First-principles data

According to WC, Co₈RhPt (P4/m) has a near-Fermi-level density of states (DOS, window half-width ≈ 0.4 eV) of 1.243 states/eV per atom, a spin polarization near the Fermi level of -52.92 % and a highest spin moment of any atom of 1.774 μ_B.
According to PBEsol, MgHfN₂ (R3̄m) (at a pressure of 7.5 GPa) (remark: without LO-TO splitting) has a highest optical phonon frequency at Γ of 671 cm-1.
According to MACE-MPA-0 (machine-learned potential), La₆As₂SbBi₃ (C2/m) has an enthalpy of formation of -1.25 eV/atom.
At the LDA level, ordered HgPbAs₀.₅PSb₀.₅ (C2) (in the unit cell of Cd₂Pb₂AsP₂Sb) shows a calculated energy gap of 0.00 eV.
At the GFN1-xTB (tight binding) level, silver tetraiodocadmate (Ag₂CdI₄) (I4̄2m) (remark: without LO-TO splitting) shows a highest optical phonon frequency at Γ of 156 cm-1.
At the HSE06 level, tetragonal GeP (I4mm) shows a near-Fermi-level density of states (DOS, window half-width ≈ 0.4 eV) of 0.206 states/eV per atom.
At the PBEsol level, Na₂BaSnO₄ (I4̄2m) shows a compression modulus of 61 GPa.
According to PBEsol+DMFT, MoFe2AlN (P4/mmm) has a largest paramagnetic-state d-shell local moment at long times of 1.467 μ_B, a highest instantaneous on-site magnetic moment of the d electrons of 2.144 μ_B and a mass enhancement m*/m of 3.658.